Computed values

According to LAK on r2SCAN geometries, an H atom (neighbours Ga at 1.64 Å (which has 4 O), In at 2.14 Å (5 O); nearest O at 2.64 and 2.72 Å) at an O vacancy holding one H (charge +1; as H on metal; the missing O was bonded to 3 In and 1 Ga; nearest metals Ga at 1.8 Å, In at 2.2 Å, In at 2.5 Å, In at 2.8 Å and In at 3.6 Å) in amorphous In-Ga-Zn oxide (In:Ga:Zn = 10:1:1) (remark: such values missed their lab check, which had only other elements; a learned potential made the glass; the structure isn't a minimum in HSE06) has a quadrupole coupling C_Q of ²H of 0.068 MHz and a field-gradient asymmetry η of 0.12.
According to r2SCAN, an H atom (of a hydroxyl; nearest O at 0.968 and 2.14 Å; its O has Zn at 2.05 Å (which has 4 O), In at 2.16 Å (4 O)) at interstitial H (charge -1; as a hydroxyl; nearest metals Zn at 2.4 Å, Zn at 2.5 Å, In at 2.6 Å, Ga at 2.9 Å and Ga at 3.3 Å) in a-InGaZnO (In:Ga:Zn = 2:3:1) (remark: such values missed their lab check, which had only other elements; a learned potential made the glass; metals trap two of the electrons, and in HSE06 such forms are almost never as stable as charge +1; includes a lasting rearrangement of the glass) has a quadrupole coupling C_Q of ²H of 0.294 MHz and a field-gradient asymmetry η of 0.02.
At the r2SCAN level, an H atom (of a hydroxyl; nearest O at 0.973 and 2.41 Å; its O has In at 2.24 Å (which has 6 O), In at 2.30 Å (6 O), In at 2.32 Å (5 O)) at interstitial H (charge -1; as a hydroxyl; nearest metals In at 2.6 Å, In at 3.0 Å, In at 3.0 Å, In at 3.3 Å and In at 3.3 Å) in amorphous oxide of In and Zn in the atomic ratio 5:1 (remark: such values missed their lab check, which had only other elements; a learned potential made the glass; the structure isn't a minimum in HSE06; it may ionize in a larger cell; metals trap two of the electrons, and in HSE06 such forms are almost never as stable as charge +1; includes a lasting rearrangement of the glass) shows a quadrupole coupling C_Q of ²H of 0.279 MHz and a field-gradient asymmetry η of 0.01.
At the HSE06 on r2SCAN geometries level, an H atom (neighbours Zn at 1.58 Å (which has 2 O), Zn at 1.75 Å (3 O); nearest O at 2.57 and 2.84 Å) at an O vacancy holding one H (charge +1; as H on metal; the missing O was bonded to 1 Ga and 3 Zn; nearest metals Zn at 1.7 Å, Zn at 2.1 Å, Ga at 2.7 Å, Zn at 2.7 Å and Ga at 3.5 Å) in amorphous In-Ga-Zn oxide (In:Ga:Zn = 1:3:6) (remark: such values missed their lab check, which had only other elements; a learned potential made the glass) shows a quadrupole coupling C_Q of ²H of 0.077 MHz and a field-gradient asymmetry η of 0.29.
At the LAK on r2SCAN geometries level, an H atom (of a hydroxyl; nearest O at 0.970 and 2.91 Å; its O has Ga at 2.02 Å (which has 4 O), Zn at 2.03 Å (4 O), Zn at 2.24 Å (5 O); H at 1.88 Å) at an O vacancy holding two H (charge +2; as one H on metal and a hydroxyl; the missing O was bonded to 1 Ga and 3 Zn; nearest metals Ga at 1.7 Å, Zn at 2.3 Å, Zn at 2.8 Å, Zn at 3.0 Å and Zn at 3.4 Å) in amorphous oxide of Ga and Zn in the atomic ratio 1:2 (remark: such values missed their lab check, which had only other elements; a learned potential made the glass) shows a quadrupole coupling C_Q of ²H of 0.288 MHz and a field-gradient asymmetry η of 0.02.
According to HSE06 on r2SCAN geometries, an H atom (of a hydroxyl; nearest O at 1.003 and 1.63 Å; its O has In at 2.20 Å (which has 5 O), In at 2.22 Å (5 O), In at 2.40 Å (6 O)) at interstitial H (charge +1; as a hydroxyl; nearest metals In at 2.6 Å, Ga at 2.7 Å, In at 2.7 Å, In at 2.8 Å and In at 2.8 Å) in a-InGaZnO (In:Ga:Zn = 3:1:1) (remark: such values missed their lab check, which had only other elements; a learned potential made the glass) has a quadrupole coupling C_Q of ²H of 0.184 MHz and a field-gradient asymmetry η of 0.09.
According to r2SCAN, an H atom (neighbours Zn at 1.69 Å (which has 4 O), In at 1.80 Å (5 O); nearest O at 2.62 and 2.81 Å) at interstitial H (charge -1; as H on metal; nearest metals Zn at 1.7 Å, In at 1.8 Å, Ga at 2.8 Å, In at 3.3 Å and In at 3.4 Å) in a-InGaZnO (In:Ga:Zn = 4:1:1) (remark: such values missed their lab check, which had only other elements; a learned potential made the glass; usually not the lowest form at this charge) has a quadrupole coupling C_Q of ²H of 0.065 MHz and a field-gradient asymmetry η of 0.39.
According to r2SCAN, an H atom (neighbours Zn at 1.63 Å (which has 3 O), In at 1.87 Å (5 O); nearest O at 2.48 and 2.49 Å) at interstitial H (charge -1; as H on metal; nearest metals Zn at 1.6 Å, In at 1.9 Å, Ga at 2.5 Å, Ga at 3.0 Å and Ga at 3.4 Å) in a-InGaZnO (In:Ga:Zn = 1:1:2) (remark: such values missed their lab check, which had only other elements; a learned potential made the glass; usually not the lowest form at this charge; includes a lasting rearrangement of the glass) has a quadrupole coupling C_Q of ²H of 0.071 MHz and a field-gradient asymmetry η of 0.25.
According to LAK on r2SCAN geometries, an H atom (neighbours Ga at 1.65 Å (which has 3 O), Zn at 1.71 Å (3 O); nearest O at 2.80 and 2.81 Å) at an O vacancy holding two H (charge 0; as two H on metals; the missing O was bonded to 1 Ga and 3 Zn; nearest metals Ga at 1.8 Å, Zn at 2.0 Å, Zn at 2.7 Å, Zn at 2.8 Å and Zn at 3.1 Å) in amorphous Ga-Zn oxide (Ga:Zn = 1:5) (remark: such values missed their lab check, which had only other elements; a learned potential made the glass) has a quadrupole coupling C_Q of ²H of 0.067 MHz and a field-gradient asymmetry η of 0.50.
At the HSE06 on r2SCAN geometries level, an H atom (of a hydroxyl; nearest O at 0.969 and 2.12 Å; its O has Zn at 1.98 Å (which has 4 O), In at 2.23 Å (6 O), In at 2.27 Å (6 O)) at an O vacancy holding two H (charge +2; as one H on metal and a hydroxyl; the missing O was bonded to 3 In and 1 Zn; nearest metals In at 2.1 Å, In at 2.1 Å, In at 2.6 Å, Zn at 2.9 Å and In at 3.2 Å) in amorphous In-Zn oxide (In:Zn = 2:1) (remark: such values missed their lab check, which had only other elements; a learned potential made the glass) shows a quadrupole coupling C_Q of ²H of 0.292 MHz and a field-gradient asymmetry η of 0.04.
At the HSE06 on r2SCAN geometries level, an H atom (neighbours Ga at 1.62 Å (which has 3 O), Ga at 2.10 Å (4 O); nearest O at 2.53 and 2.68 Å) at an O vacancy holding one H (charge +1; as H on metal; the missing O was bonded to 2 Ga and 2 Zn; nearest metals Ga at 1.8 Å, Ga at 2.1 Å, Zn at 2.4 Å, Zn at 2.4 Å and Zn at 3.5 Å) in amorphous oxide of Ga and Zn in the atomic ratio 1:1 (remark: such values missed their lab check, which had only other elements; a learned potential made the glass) shows a quadrupole coupling C_Q of ²H of 0.076 MHz and a field-gradient asymmetry η of 0.03.
At the HSE06 on r2SCAN geometries level, an H atom (of a hydroxyl; nearest O at 0.992 and 1.84 Å; its O has Zn at 1.99 Å (which has 4 O), Ga at 2.01 Å (4 O), Zn at 2.25 Å (4 O)) at interstitial H (charge +1; as a hydroxyl; nearest metals Zn at 2.4 Å, Ga at 2.4 Å, Zn at 2.6 Å, In at 2.7 Å and Ga at 3.3 Å) in amorphous In-Ga-Zn oxide (In:Ga:Zn = 1:1:4) (remark: such values missed their lab check, which had only other elements; a learned potential made the glass; includes a lasting rearrangement of the glass) shows a quadrupole coupling C_Q of ²H of 0.217 MHz and a field-gradient asymmetry η of 0.09.
At the LAK on r2SCAN geometries level, an H atom (of a hydroxyl; nearest O at 0.969 and 2.29 Å; its O has Zn at 2.03 Å (which has 5 O), Zn at 2.05 Å (4 O), In at 2.26 Å (6 O)) at interstitial H (charge +1; as a hydroxyl; nearest metals Zn at 2.4 Å, Zn at 2.4 Å, Zn at 2.5 Å, Zn at 2.6 Å and In at 2.8 Å) in amorphous oxide of In and Zn in the atomic ratio 1:2 (remark: such values missed their lab check, which had only other elements; a learned potential made the glass) shows a quadrupole coupling C_Q of ²H of 0.293 MHz and a field-gradient asymmetry η of 0.01.
According to HSE06 on r2SCAN geometries, an H atom (neighbours Ga at 1.56 Å (which has 4 O); nearest O at 2.52 and 2.63 Å) at an O vacancy with one H 3.0 Å away (charge -1; as H on metal; the missing O was bonded to 3 Ga; the metals nearest to the vacant site are Ga at 1.0 Å, Ga at 1.8 Å, Ga at 2.5 Å, Ga at 3.0 Å and Ga at 3.2 Å) in amorphous Ga2O3 (remark: such values missed their lab check, which had only other elements; a learned potential made the glass; metals trap two of the electrons; includes a lasting rearrangement of the glass) has a quadrupole coupling C_Q of ²H of 0.073 MHz and a field-gradient asymmetry η of 0.09.
According to r2SCAN, an H atom (neighbours In at 1.87 Å (which has 5 O), In at 2.01 Å (5 O); nearest O at 2.58 and 2.68 Å) at an O vacancy holding one H (charge -1; as H on metal; the missing O was bonded to 3 In; nearest metals In at 1.9 Å, In at 2.0 Å, In at 2.4 Å, In at 3.0 Å and Ga at 3.5 Å) in amorphous In-Ga-Zn oxide (In:Ga:Zn = 3:2:1) (remark: such values missed their lab check, which had only other elements; a learned potential made the glass; metals trap two of the electrons, and in HSE06 such forms are almost never as stable as charge +1) has a quadrupole coupling C_Q of ²H of 0.036 MHz and a field-gradient asymmetry η of 0.81.
According to r2SCAN, an H atom (neighbours Ga at 1.52 Å (which has 3 O), In at 2.10 Å (4 O); nearest O at 2.52 and 2.52 Å) at an O vacancy holding one H (charge -1; as H on metal; the missing O was bonded to 1 In and 2 Ga; nearest metals In at 1.7 Å, Ga at 1.9 Å, Ga at 1.9 Å, Ga at 3.2 Å and Ga at 3.6 Å) in amorphous In-Ga-Zn oxide (In:Ga:Zn = 1:4:1) (remark: such values missed their lab check, which had only other elements; a learned potential made the glass; metals trap two of the electrons, and in HSE06 such forms are almost never as stable as charge +1) has a quadrupole coupling C_Q of ²H of 0.098 MHz and a field-gradient asymmetry η of 0.13.